First-principles data

HSE06 run on La2Au [P-3m1], keeping the La2Ir lattice (remark: doubtful) finished: avg. Fermi velocity vF = 2.405 10⁵ m/s
OFR2 run on Ni2PdIn [P4/mmm] (remark: doubtful) finished: avg. Fermi velocity vF = 2.787 10⁵ m/s
HSE06 run on CaNiLiGa [R3m], keeping the SrNiLiGa lattice (remark: doubtful) finished: avg. Fermi velocity vF = 4.932 10⁵ m/s
WC run on SrCuAg [P-6m2] (remark: doubtful) finished: avg. Fermi velocity vF = 6.720 10⁵ m/s
LDA run on VRuAgAu [Pmmm] (remark: doubtful) finished: avg. Fermi velocity vF = 2.494 10⁵ m/s
PBEsol run on TiNb2Co [Imm2], keeping the TiMo2Co lattice finished: avg. Fermi velocity vF = 2.527 10⁵ m/s
HSE06 run on InZn2 [I4/mmm] (remark: doubtful) finished: avg. Fermi velocity vF = 16.43 10⁵ m/s
revTPSS run on W2RuNi [Pmm2], +1% uniaxial strain along [001] finished: avg. Fermi velocity vF = 3.467 10⁵ m/s
PBEsol run on CdSn [Pm-3m] (remark: doubtful) finished: avg. Fermi velocity vF = 12.53 10⁵ m/s
vdW-DF-cx run on Sc2PtAg [P4/mmm] finished: avg. Fermi velocity vF = 5.002 10⁵ m/s
HSE06 run on LaAlSi [P-6m2] (remark: doubtful) finished: avg. Fermi velocity vF = 4.399 10⁵ m/s
HSE06 run on MoAg [P2_1/m] (remark: doubtful) finished: avg. Fermi velocity vF = 5.977 10⁵ m/s
HSE06 run on NbGa [Cmcm] finished: avg. Fermi velocity vF = 4.736 10⁵ m/s
WC run on Nb2MnRu [Fm-3m] finished: avg. Fermi velocity vF = 2.985 10⁵ m/s
HSE06 run on Au2PdZn [P4/mmm] (remark: doubtful) finished: avg. Fermi velocity vF = 10.57 10⁵ m/s
MS-B86bl run on Hf2ZnN [R-3m], +1.2% biaxial strain in the (0001) plane (remark: doubtful) finished: avg. Fermi velocity vF = 4.620 10⁵ m/s
HSE06 run on Zn3Ge [Pm-3m] (remark: doubtful) finished: avg. Fermi velocity vF = 12.57 10⁵ m/s
PBEsol run on Ti2Rh [I4/mmm] finished: avg. Fermi velocity vF = 4.055 10⁵ m/s
MS2 run on ordered Ba0.75Ca0.25 [Fm-3m] (remark: doubtful) finished: avg. Fermi velocity vF = 1.957 10⁵ m/s
r2SCAN run on MgWRh2 [P4/mmm], (100)-plane biaxial strain: +3% (remark: doubtful) finished: avg. Fermi velocity vF = 5.126 10⁵ m/s, strain energy Es = 24.48 meV atom⁻¹
LDA run on Ti3In [Pm-3m] (remark: doubtful) finished: avg. Fermi velocity vF = 2.152 10⁵ m/s
optB88-vdW run on B2 RhIn finished: avg. Fermi velocity vF = 3.708 10⁵ m/s
optPBE-vdW run on VCu [P2_1/m] (remark: doubtful) finished: avg. Fermi velocity vF = 2.760 10⁵ m/s
HSE06 run on LaGa2Sb [P4/mmm] (remark: doubtful) finished: avg. Fermi velocity vF = 6.351 10⁵ m/s